Calculated properties

InZn2Rh3 (No. 123) by DFT-r2SCAN → theoretical band gap E_g 0.00 eV